We ran r2SCAN+U on FeIn₇V₈O₂₈ (space group P1, #1) and found that its shear elastic modulus is 42 GPa and its Young's modulus is 114 GPa.

We ran r2SCAN on a tetragonal SrSnO₃(001) slab (space group I4/mcm, #140) and found that its adsorption energy of CO at a cation site is -0.31 eV.

When the (110) surface of Hg2SeS (space group P-4m2) is calculated with r2SCAN+rVV10, the surface energy σ is 0.3 J/m².

When a LiIr(0001) slab (space group P6̄m2, #187) is calculated with r2SCAN, the surface energy σ is 1.4 J/m².